DFT results

With r2SCAN+D3(BJ), we obtain for a neutral Vac_S center (next to 1 Hf and 2 V) in Hf2VSnS8 in P2/m, No. 10 (36-atom cell) a net μ_spin per cell of 5 μB and a largest atomic spin magnetic moment of 1.860 μB.
Calculations on a sheet of Bi2O2BrI with HSEsol (remark: doubtful) yield an ionisation energy of 7.08 eV.
Calculations on a Sn_In center (site 1 of 7) in a sheet of ordered In0.875Ga0.125Se0.625S0.375 (1 in 14) with HSE06 yield a substitutional energy of 1.63 eV.
Calculations on the Ti2Nb5Mo (100) surface in I4/mmm, No. 139 (6.8 Å film) with PET-MAD-S 1.6 (machine-learned potential) yield an E_surf of 2.23 J/m².
Calculations on the Zr3FeAl3Si2 (10-10) surface in P-62m, No. 189 (17.1 Å film) with r2SCAN+rVV10 yield a WF of 3.67 eV.
With PBEsol, we obtain for a neutral V_Cu center (site 2 of 2) in NiCu2Si in I-4m2, No. 119 (32-atom cell, from the pure elements) a ΔEf of 0.74 eV.
Calculations on the MgY3Pd2CuAl2 (110) surface in Amm2, No. 38 (5.7 Å film) with HSE06 yield a computed band gap Eg of 0.00 eV.
With r²SCAN, we obtain for the Fe2Pd6Cu (100) surface in Fmmm, No. 69 (7.8 Å film) an E_surf of 1.82 J/m².
Calculations on ordered Cd0.25Zn0.75Se0.5Te0.5 in R3m, No. 160 with r2SCAN+D4 yield a hole eff. mass (directional harmonic avg.) of 0.260 m₀.
With PBEsol, we obtain for a thin film exposing the (001) face of HfVO4 (about 10 Å thick ({110} on the underlying tetragonal axes), with S for the outermost O) an average nearest-neighbor distance of 1.989 angstrom, a vertical distance between the top and bottom atoms of 10.82 angstrom and a dNN between a substituted site and the rest of the film of 2.480 angstrom.
With rVV10, we obtain for an isolated sheet of ZrSn2PtSe8 in C2, No. 5 (2 layers) a computed minimum vertical band gap of 0.774 eV.
Calculations on Ti4SiC2Sb in P-6m2, No. 187 with r2SCAN+SOC yield a density of states within about 0.2 eV of the Fermi energy of 0.493 states/eV per atom.
With BEEF-vdW, we obtain for the (110) surface of Ge4SeTe3 in P2/c (10.4 Å film) (remark: doubtful: the cells may differ in a second way, such as a distortion that only some of them made, so their differences needn't come from the stated change) an ionisation energy of 4.73 eV.
With HSE06, we obtain for Cu2HgSnS2Te2 in C2 a density of states within about 0.4 eV of the Fermi energy of 0.020 states/eV per atom.
Calculations on YZrAs in I4/mmm, No. 139 with r2SCAN+D3(BJ) yield an E_f of -1.19 eV atom⁻¹.
With HSE06, we obtain for Se substituting for Te (site 1 of 2) in BaIn2Te4 in Cccm (1 in 16) a unit-cell parameter a of 7.187 angstrom, a lattice constant b of 12.16 angstrom, a c-axis lattice parameter of 12.31 angstrom, a doped-site bond distance d_avg, averaged over the 2 nearest neighbours of 2.630 angstrom and a volume change per atom of -0.996 %.